First-principles data

## α-PbO [P4/nmm], sheet, 3 layers
rev-vdW-DF2 results
CBM depth below vacuum: 2.7 eV